SrZn2Al2Ge2 in R-3m, No. 166
functional: r2SCAN
calculated E_gap: 0.0 eV

Ag3SnGe3SiP6 in I222
functional: r2SCAN+rVV10
E_form: -0.1 eV/atom

SrTi3N4 in R-3m, No. 166
functional: r2SCAN
crystal density: 5.45 g/cc
decomposition energy ΔEd (compound minus competing phases): 144 meV atom⁻¹
crystal binding energy relative to isolated atoms: 6.01 eV/atom
N(EF): 0.28 per eV per atom

TiSnCl6(11-20) slab in R-3, No. 148
functional: r2SCAN+rVV10
surface energy σ: 0.2 J m⁻²

LiOsPt in P3m1, No. 156
functional: r2SCAN
mean atomic volume: 14 Å³/atom

hafnium silicon telluride (HfSiTe) in I4/mmm, No. 139, spin-orbit: if heavy
functional: the Boltzmann equation for a metal (on r2SCAN's electron-phonon coupling, with PBEsol's spin-orbit correction)
phonon-limited electrical resistivity at 300 K (r2SCAN, including any spin-orbit correction): 27.13 micro-ohm cm
ρph(300 K) along the most conductive axis: 18.36 micro-ohm cm
ρ_max/ρ_min over crystal directions: 33.04
electron MFP at 300 K (r²SCAN, incl. SOC correction if any): 19.6 nm
r2SCAN Drude scattering time τ of electrons at 300 K, including any SOC correction: 21.7 fs
300 K resistivity of 8-nm-wide square nanowires from r2SCAN, corrected for spin-orbit interaction where applicable: 44.2 micro-ohm cm

Pd4Zn2As(001) slab in P4/mmm, No. 123
functional: r2SCAN
surface energy σ: 0.9 J m⁻²

dititanium trioxide (Ti2O3) in P21/c, No. 14
functional: r2SCAN+U
crystal density: 4.41 g/cc
observed: Ti2O3 (hexagonal, R-3c): density = 4.6 g/cm³ (theoretical density)

GeSbTe in P-3m1, No. 164
functional: r2SCAN+rVV10
incompressibility: 34 GPa

Sr7Bi2F10(105) slab in I4/mmm, No. 139
functional: r2SCAN
surface energy σ: 0.5 J m⁻²

GdBiFe2O6 in Pmc21, gap: HSE06, wavelength: 589, thickness: 500
functional: r2SCAN
calculated Kane energy at the minimum direct band gap: 0.08 eV

KYHf2N4 in R-3m
functional: r2SCAN
magnetic moment: 0.0 μ_B/atom

CeTa3S6 in R32, No. 155
functional: r2SCAN
E_form: -1.6 eV/atom

CsGa2SbTe2 in P-4m2, No. 115
functional: r2SCAN+rVV10 with independent particles and HSE06's gap
difference in optical absorption threshold between polarizations: 0.50 eV
independent-particle electronic dielectric constant: 8.33
theoretical maximum solar cell efficiency for a film 500 nm thick: 26.1 %
linear absorption coefficient at a wavelength of 589 nm: 3.71 per μm

BaAg8(011) slab in Cmcm, No. 63
functional: r2SCAN
surface energy σ: 0.7 J m⁻²

NaNbO2F2 in P21, No. 4
functional: r2SCANh
E_form: -3.1 eV/atom

dimolybdenum trioxide (Mo2O3) in R-3c, No. 167
functional: r2SCAN+U
incompressibility: 196 GPa

Th2CO2 in P-3m1, No. 164, carriers: both
functional: PBEsol, with HSE06's band energies
best-axis electron mobility from a full-matrix-element calculation: 92 cm² V⁻¹ s⁻¹
ab-plane electron mobility μe for tetragonal, trigonal or hexagonal symmetry: 89 cm² V⁻¹ s⁻¹
μe ∥ c in a uniaxial crystal: 92 cm² V⁻¹ s⁻¹
μ(m*_DOS/m0)^(3/2) for electrons: 150 cm² V⁻¹ s⁻¹
electron momentum relaxation time: 33 fs
n-type Seebeck coefficient magnitude predicted by that model for 10¹⁸ carriers/cm³: 480 uV/K

Cd3MnO4 in I4/mmm
functional: r2SCAN+U
shear modulus of elasticity: 55 GPa
modulus of elasticity: 148 GPa

Cs2PtTe8Se8 in P-4b2, No. 117
functional: r2SCAN+rVV10
crystal density: 5.44 g/cc
decomposition energy ΔEd (compound minus competing phases): 78 meV atom⁻¹
crystal binding energy relative to isolated atoms: 2.89 eV/atom

Ruddlesden-Popper SrLa2Al2O7 in I4/mmm
functional: r2SCAN
mean atomic volume: 12 Å³/atom

GaGeO2N in C2/m, No. 12, carriers: electrons
functional: PBEsol, with the gap widened to HSE06's
ε∞ (scissor-corrected to the HSE06 gap): 4.4
ε_static (Eg widened to the HSE06 value): 11.6

2H-TaTe2 in P63/mmc
functional: r2SCAN+D4
E_form: -0.4 eV/atom

CuAuSe3S in P21/m, No. 11
functional: r2SCAN
shear modulus of elasticity: 25 GPa
modulus of elasticity: 62 GPa